Computed values

bare Cu(111), full inhibitor layer of HCOOH (bound by HCOOH → CHO2* + ½ H2), 1.48 nm² cell, 6.7 molecules per nm² by r2SCAN+rVV10 → work function (WF) 3.89 eV
Br-covered Au(100) at a coverage of 3.0 Br atoms/nm², starting from the clean surface, periodic surface cell, 1.34 nm² in area by r2SCAN+rVV10 (remark: this method missed its lab check on level shifts) → surface work function 5.61 eV, Δφ vs. the unmodified surface 0.49 eV
Cl-covered Al(111) at a coverage of 10.9 Cl atoms/nm², starting from the clean surface, periodic surface cell, 0.83 nm² in area by r2SCAN+rVV10 (remark: a rebuilt layer, which a real surface needn't reach; this method missed its lab check on level shifts) → surface work function 5.72 eV, Δφ vs. the unmodified surface 1.53 eV
bare W(110) surface, inhibitor layer of 2,2,6,6-tetramethyl-3,5-heptanedione (enol) (bound by Hthd → C11H19O2* + ½ H2), grafting density 0.7 molecules/nm², 1.48 nm² simulation cell by r2SCAN+rVV10 (remark: this form may be reached only by further steps) → work function (WF) 3.95 eV